{"formula": "rhombohedral Bi1 K1 Te2", "sg": "R-3m", "xc": "HSE06 with spin-orbit coupling", "minimum direct gap minus fundamental gap from HSE06 with spin-orbit coupling [eV]": 0.11, "spin–orbit lowering of the HSE06 gap Eg [eV]": 0.78}
{"formula": "monoclinic Pt1 S2", "sg": "P2_1/c", "xc": "HSE06 with spin-orbit coupling", "minimum direct gap minus fundamental gap from HSE06 with spin-orbit coupling [eV]": 0.10, "spin–orbit lowering of the HSE06 gap Eg [eV]": 0.02}
{"formula": "stannite Cu2HgSnSe4", "xc": "HSE06 with spin-orbit coupling", "minimum direct gap minus fundamental gap from HSE06 with spin-orbit coupling [eV]": 0.00, "spin–orbit lowering of the HSE06 gap Eg [eV]": 0.07}
{"formula": "PbBiSbTe4", "sg": "R-3m", "xc": "HSE06 with spin-orbit coupling", "minimum direct gap minus fundamental gap from HSE06 with spin-orbit coupling [eV]": 0.00, "spin–orbit lowering of the HSE06 gap Eg [eV]": 0.77}